Crystal; Case; Method; Dipole moment change Δμz per cell (z pointing out of the surface, after minus before the step, any volatile product removed) [e Å]
H-Si(110) surface with each top Si atom singly terminated; "etch step (*Si)(*SiH)SiF2 + HF(g) + HF(g) → (*SiH)SiF3 + *SiH + HF(g) (HF breaking the Si-Si back bond, with a second HF as the proton's relay; once the site has reacted with 1 HF), 1.25 nm² cell"; r²SCAN+rVV10; -0.17